Calculated properties

We ran r2SCAN+rVV10 shifted to the HSE06 gap on rhombohedral SrCa8As6 in No. 148 and found that its n_o(589 nm) is 3.01 and its c-axis refractive index at 589 nm is 3.13. We ran r2SCAN+U on trigonal NiPt2O6 in No. 162 and found that its V_zz(Ni) is -0.76 ×10²¹ V/m², its asymmetry parameter of the electric field gradient at Ni is 0.00, its absolute value of the nuclear quadrupole coupling constant of nickel is 2.98 MHz, its Ni NQR frequency ν_NQR (highest line) is 1.49 MHz, its V_zz(O) is -10.1 ×10²¹ V/m² and its asymmetry parameter of the electric field gradient at O is 0.28. We ran r²SCAN on monoclinic LaNiPtSn2 in No. 11 and found that its V/N is 21.6 Å³ per atom. When monoclinic LiTl2YbCl6 in No. 14 is calculated with r2SCAN+rVV10, the number of 6s electrons per thallium atom in filled states is 1.9, the Tl 6s-band center vs. VBM (occupied states) is -2.64 eV, the number of 6p electrons per thallium atom in filled states is 0.7, the number of 5d electrons per ytterbium atom in filled states is 2.0, the number of 4f electrons per ytterbium atom in filled states is 13.1 and the Yb 4f-band center vs. VBM (occupied states) is -1.84 eV.